Computed values

Crystal  Theory  Remark  Forward activation barrier from the adsorbed reactant [eV]
splitting of SiClN(CH<sub>3</sub>)<sub>2</sub>* into N(CH<sub>3</sub>)<sub>2</sub>* and SiCl* on the NiSi<sub>2</sub>(111) surface with silicon as the outermost layer  r2SCAN+rVV10//rev-vdW-DF2  the same calculation in rev-vdW-DF2 missed its lab check  0.53